| Crystal | Symmetry | Method | Shear modulus [GPa] | Young's modulus [GPa] | Poisson ratio | Density [g/cm³] | Hydrostatic bulk modulus [GPa] | Universal anisotropy index | measured |
|---|---|---|---|---|---|---|---|---|---|
| monoclinic Ba1 O3 Si1 | C2/c | r²SCAN | 33.6 | 86.8 | 0.29 | 4.14 | 66.9 | 0.36 | Ba1 O3 Si1 (P212121): density = 4.44 g/cm³ |
| monoclinic NaAgS2O3·H2O | Pc | r²SCAN | 11.7 | 31.4 | 0.34 | 3.19 | 32.4 | 0.49 | - |
| BaLa2Ir | R3m | r²SCAN | 8.8 | 23.2 | 0.32 | 6.18 | 20.0 | 1.2 | - |
| Ca2Ti6O11N2 | Cm | r²SCAN | 56.9 | 150 | 0.32 | 3.72 | 129 | 0.93 | - |
| monoclinic As1 Sc4 Se2 Te1 | P2/m | r²SCAN | 48.3 | 121 | 0.25 | 5.17 | 80.8 | 0.76 | - |
| monoclinic Ag2 F5 | C2/m | r²SCAN | 11.9 | 31.7 | 0.33 | 5.19 | 28.2 | 13 | - |
| HfPt6Ag | P4/mmm | r²SCAN | 79.0 | 213 | 0.35 | 19.1 | 230 | 0.31 | - |
| monoclinic Mn1 Nb1 Se4 V1 | Cm | r²SCAN | 37.3 | 92.8 | 0.24 | 5.98 | 60.6 | 0.29 | - |
| MgNiRh2C | P4/mmm | r²SCAN | 97.2 | 253 | 0.30 | 8.11 | 209 | 0.30 | - |
| tetragonal B1 Mg1 Ni2 Rh1 | P4/mmm | r²SCAN | 89.6 | 230 | 0.28 | 7.12 | 176 | 0.82 | - |
| cubic Au1 Ba2 Bi1 | Fm-3m | r2SCAN+rVV10 | 17.4 | 44.7 | 0.29 | 7.97 | 35.0 | 0.32 | - |
| rhombohedral B2 Ca1 O6 Pt1 | R-3 | r²SCAN | 60.1 | 158 | 0.31 | 5.51 | 131 | 1.5 | - |
| tetragonal Ag1 F4 Sr1 | I4_1/a | r²SCAN | 20.4 | 54.4 | 0.33 | 5.04 | 40.3 | 2.4 | - |
| monoclinic ordered BeSnAs0.5P1.5 | C2 | r²SCAN | 52.9 | 129 | 0.22 | 4.30 | 76.1 | 0.34 | - |
| tetragonal Ge4 La2 Pd3 Rh1 | P-4m2 | r²SCAN | 31.7 | 87.4 | 0.38 | 8.54 | 121 | 2.8 | - |
| orthorhombic As1 Te3 | Cmmm | r2SCAN+rVV10 | 13.9 | 39.0 | 0.40 | 6.66 | 62.8 | 5.4 | - |